Simulation summary

Rb2MoO4 [C2/m]; DFT-r2SCAN; energy of formation -2.27 eV/atom; vs observed: formation enthalpy = -1493.7 kJ/mol
K2La2Ti3O10 [I4/mmm]; DFT-r2SCAN; mean surface energy of the equilibrium shape 0.47 J/m²; share of the equilibrium shape on its main form of face 70 %; flatness of the equilibrium shape 4.21; elongation of the equilibrium shape 1; sphericity of the equilibrium shape 0.65; formation energy of a 5 nm particle -3.249 eV per atom
BaLa3Te4 [Pm-3m]; r²SCAN+rVV10; volume 35.5 Å³/atom
Si: the Si(001) surface with 1 Al and 3 N added, structure d2ca65; PBEsol; energy from the start -0.98 eV
Ru5Ir3B4 [R3m]; DFT-r2SCAN; volume 11.4 Å³/atom
NiRuP [F-43m]; DFT-r2SCAN; energy of formation -0.59 eV/atom
Ra$_{3}$BiBO$_{3}$ [Pmn2$_{1}$], (101) face; r²SCAN+rVV10; surface energy 0.47 J/m2
AcPt$_{2}$Si$_{2}$ [I4/mmm]; DFT-r2SCAN; energy of formation -1.09 eV/atom